First-principles data

When tetragonal PdS is calculated with r²SCAN, the bulk over shear modulus is 3.47, the longitudinal sound speed is 5.10 km/s, the transverse sound speed is 2.33 km/s, the mean sound speed is 2.62 km/s, the Debye temperature is 301 K and the minimum lattice thermal conductivity is 0.81 W/(m K). We ran r²SCAN on orthorhombic CuAg6Au5 (Immm, No. 71) and found that its absorption of a small sphere in water (400 to 700 nm) is 36 μm²/μm³ and its absorption of a small sphere in water (700 to 1350 nm) is 0.83 μm²/μm³. We ran r2SCAN+rVV10 on NaSeS2 (C2/c) and found that its nearest neighbours (Se–S) is 2.15 Å and its nearest neighbours (Na–S) is 2.84 Å. When orthorhombic K3TcO3 (Cmcm, No. 63) is calculated with r²SCAN, the electron mass (along b) is 11 m_e, the electron mass (along c) is 22 m_e and the electron mass (along a) is 24 m_e. When orthorhombic BaLaPt10 (Pmmm, No. 47) is calculated with r²SCAN, the volume is 19.0 Å³/atom. When orthorhombic K7Au5O2 (Immm, No. 71) is calculated with r²SCAN, the volume is 27.5 Å³/atom. When tetragonal YbRhIn5 (P4/mmm, No. 123) is calculated with r²SCAN, the permittivity at 633 nm (ε1) is -7.3 and the permittivity at 633 nm (ε2) is 27. When hexagonal TaNi6Al (P6_3/mmc, No. 194) is calculated with r²SCAN, the interband ε2 (3 eV) is 21 and the interband ε2 (5 eV) is 9.4.